Simulation summary

- γ-nickel, (001) surface, thickness t = 5.2 Å: MEAM (force field) specific surface energy 1.94 J/m^2; vs measured: Ni (fcc, Fm-3m): mean surface energy 1.8 J/m²
- MoGeSi (I4mm), (110) surface, thickness t = 11.5 Å: rSCAN (remark: doubtful: it includes the strain energy of another functional's geometry) specific surface energy 2.03 J/m^2
- VNbCN (P3m1), (11-20) surface, thickness t = 5.8 Å: PBE (remark: doubtful: it includes the strain energy of another functional's geometry) specific surface energy 2.76 J/m^2
- Pb3SSeTe (P3m1), (11-20) surface, thickness t = 6.6 Å: PBE specific surface energy 0.38 J/m^2
- NaBiTe2 (R3m), (11-20) surface, thickness t = 5.2 Å: LDA (remark: doubtful: it includes the strain energy of another functional's geometry) specific surface energy 0.25 J/m^2
- TiTaSi4 (Amm2), (010) surface, 7.1 Å film: PBEsol specific surface energy 2.02 J/m^2
- Ta2W2Mo (Fmm2), (010) surface, thickness t = 6.8 Å: r2SCAN (remark: doubtful: it includes the strain energy of another functional's geometry) specific surface energy 3.08 J/m^2
- orthorhombic ruthenium diboride, (100) surface, thickness t = 7.1 Å: r2SCAN specific surface energy 2.74 J/m^2
- Ag2CuSn (Pm), (010) surface, thickness t = 20.6 Å: MACE-MPA-0 (machine-learned potential) specific surface energy 0.61 J/m^2
- TlCl (thallium chloride) (Fm-3m), (001) surface, thickness t = 9.8 Å: PBEsol (remark: doubtful: it includes the strain energy of another functional's geometry) specific surface energy 0.11 J/m^2
- ordered Mg0.5Zn0.5Te (R3m), (11-20) surface, thickness t = 6.6 Å: SevenNet-0 (machine-learned potential) specific surface energy 0.28 J/m^2
- tetragonal Heusler FeRh2Sb, (100) surface, thickness t = 4.0 Å: MACE-MPA-0 (machine-learned potential) specific surface energy 1.42 J/m^2
- MgO2 (magnesium peroxide) (R-3m), (11-20) surface, thickness t = 7.9 Å: MACE-MPA-0 (machine-learned potential) specific surface energy 1.33 J/m^2
- WGeSi (I4mm), (100) surface, thickness t = 11.4 Å: LDA (remark: doubtful: it includes the strain energy of another functional's geometry) specific surface energy 2.70 J/m^2
- Si2CGe (R3m), (11-20) surface, thickness t = 7.0 Å: PBEsol specific surface energy 1.22 J/m^2
- Cs2S3 (dicesium trisulfide) (Cmc2_1), (100) surface, thickness t = 15.1 Å: PBE (remark: doubtful: it includes the strain energy of another functional's geometry) specific surface energy 0.18 J/m^2
- alpha-silver aluminate, (11-20) surface, thickness t = 4.4 Å: PET-MAD-S 1.6 (machine-learned potential) specific surface energy 1.51 J/m^2
- delta-tungsten mononitride, (11-20) surface, thickness t = 7.1 Å: PET-OMat-S (machine-learned potential) specific surface energy 1.80 J/m^2
- CoNiGeSi (P21/m), (010) surface, 4.9 Å film: LDA (remark: doubtful: it includes the strain energy of another functional's geometry) specific surface energy 2.16 J/m^2
- rocksalt hafnium nitride, (001) surface, thickness t = 9.0 Å: PBE (remark: doubtful: it includes the strain energy of another functional's geometry) specific surface energy 1.65 J/m^2
- ordered Sc0.5Al0.5N (R-3m), (10-10) surface, thickness t = 5.3 Å: PBEsol specific surface energy 2.69 J/m^2
- TaNb2CN2 (Immm), (010) surface, thickness t = 6.6 Å: PET-OMat-S (machine-learned potential) specific surface energy 1.01 J/m^2
- AlBN2 (P3m1), (11-20) surface, thickness t = 10.0 Å: WC (remark: doubtful: it includes the strain energy of another functional's geometry) specific surface energy 1.10 J/m^2
- Ti2RuAl (P4/mmm), (110) surface, thickness t = 4.4 Å: MACE-MPA-0 (machine-learned potential) specific surface energy 1.74 J/m^2